1. GaIn2N3 (1 0 0) surface in Cmc21, film 5.2 angstroms in thickness: PET-OMat-S (machine-learned potential) surface energy γ 1.43 J m-2
2. TaLaMg2O6 (11-20) surface in R-3, film 5.6 angstroms in thickness: MACE-MPA-0+D3(BJ) (machine-learned potential) surface energy γ 1.13 J m-2